Computed values

compound, space group, functional, V/N [Å^3/atom]
Ag4OSe, P4mm, MACE-MPA-0 (machine-learned potential), 23.1